Computed values

Q: What does r2SCAN+rVV10 give for hexagonal BaO [No. 186]?
A: The lowest optical-branch frequency at the BZ center (negative for an imaginary mode) is 42.51 cm⁻¹.

Task: estimate the GGA-PBEsol result for hexagonal Ga₂PtRhTi₂ [No. 187].
Answer: lowest optical-branch frequency at the BZ center (negative for an imaginary mode) 41.67 cm⁻¹, phonon resistivity ρ_ph perpendicular to c at T = 300 K 37.67 micro-ohm cm, phonon-limited resistivity along the c axis at 300 K 17.57 micro-ohm cm, λ_ep 0.563 and electron mean free path at 300 K 4.620 nm

Task: estimate the GGA-PBEsol result for rhombohedral TlSrB₂O₆ [No. 148].
Answer: lowest optical-branch frequency at the BZ center (negative for an imaginary mode) 97.81 cm⁻¹

Task: estimate the HSE06 hybrid DFT result for tetragonal Ni₂BaP₂ [No. 139] (+3.6% biaxial strain in (001), no Poisson relaxation) (remark: doubtful: it relaxed to a cell whose proportions differ from the given one's by over 8%).
Answer: lowest optical-branch frequency at the BZ center (negative for an imaginary mode) -75.72 cm⁻¹

Q: What does GGA-PBEsol give for cubic SnTiBa₂S₆ [No. 225]?
A: The lowest optical-branch frequency at the BZ center (negative for an imaginary mode) is -131.0 cm⁻¹.

Q: What does r2SCAN meta-GGA give for ZrBiSe [Immm] (on the lattice of ZrSbSe)?
A: The lowest optical-branch frequency at the BZ center (negative for an imaginary mode) is 45.49 cm⁻¹.

Q: What does PET-OMAD-S (machine-learned potential) give for Mg6SeSTe4 [C2/m]?
A: The lowest optical-branch frequency at the BZ center (negative for an imaginary mode) is 44.04 cm⁻¹.

Q: What does r2SCAN meta-GGA give for orthorhombic Cd₃Zn₂SSe₄ [No. 44]?
A: The lowest optical-branch frequency at the BZ center (negative for an imaginary mode) is 37.47 cm⁻¹.